DFT results

1. CoRu7 in Pmmm, biaxially strained by +2.4% in the (001) plane, cell otherwise fixed: SevenNet-l3i5 (machine-learned potential) elastic strain energy 31.90 meV atom⁻¹, mean in-plane stress σ∥ (positive = tensile) 14.38 GPa
2. YLuAl2O6 in P-3m1, +2% biaxial strain in the (10-10) plane, other dimensions held: MACE-MPA-0 (machine-learned potential) elastic strain energy 11.19 meV atom⁻¹, mean in-plane stress σ∥ (positive = tensile) 7.317 GPa
3. HgMg2SeTe2 in I-4m2, +2.4% equibiaxial strain in (001): DFT-PBE elastic strain energy 4.037 meV atom⁻¹, mean in-plane stress σ∥ (positive = tensile) 0.840 GPa
4. bcc Fe, under uniaxial strain of -1.2% in the [001] direction: EAM (force field) elastic strain energy 0.689 meV atom⁻¹, longitudinal stress in uniaxial tension (+) or compression (−) -1.545 GPa
5. GaTe, atomically thin sheet, strained +2.4% along both in-plane axes: PET-OMat-S+D3(BJ) (machine-learned potential) elastic strain energy 9.184 meV atom⁻¹, average in-plane stress σ2D (+ tensile, − compressive) 1.599 N/m
6. gamma-AlTi in P4/mmm, -2.4% equibiaxial strain in (100): MEAM (force field) elastic strain energy 14.08 meV atom⁻¹, mean in-plane stress σ∥ (positive = tensile) -5.576 GPa
7. GeSi2O6 in C2, biaxially strained by +2% in the (001) plane, cell otherwise fixed: PET-MAD-S 1.6 (machine-learned potential) elastic strain energy 2.893 meV atom⁻¹, mean in-plane stress σ∥ (positive = tensile) 1.732 GPa
8. Ga3In2As5 in I-4m2, under uniaxial strain of +2.25% in the [110] direction: DFT (LDA) elastic strain energy 2.554 meV atom⁻¹, longitudinal stress in uniaxial tension (+) or compression (−) 1.546 GPa
9. In6P3As2Sb in P-4m2, +1.5% shear strain between [100] and [001]: GFN1-xTB (tight binding) elastic strain energy -1.805 meV atom⁻¹, τ -0.045 GPa
10. EuSrTi2O6 in I-42m, +2% biaxial strain in the (100) plane: MACE-MPA-0 (machine-learned potential) elastic strain energy 10.04 meV atom⁻¹, mean in-plane stress σ∥ (positive = tensile) 6.395 GPa
11. CuAu2Zr6 in C2/m, +3.6% shear, axes [010] and [100]: SevenNet-0 (machine-learned potential) elastic strain energy 1.820 meV atom⁻¹, τ 0.770 GPa
12. Mo4NbEr in F-43m, under uniaxial strain of -1% in the [110] direction: SevenNet-l3i5 (machine-learned potential) elastic strain energy 0.537 meV atom⁻¹, longitudinal stress in uniaxial tension (+) or compression (−) -0.936 GPa